DFT results

## SiGe (F-43m) with Sb on 3.12% of the Ge sites (7.3×10²⁰ cm⁻³), ordered alloy, periodic array of neutral dopants, at the undoped r2SCAN lattice, no spin-orbit coupling
DFT (r2SCAN) results
remark: not checked against measurements
EF − EC (rigid-band approximation, undoped host at the same electron concentration): 0.234 eV
N(EF) of the undoped host with rigid bands filled to the same electron concentration: 4.9e+21 per eV per cm³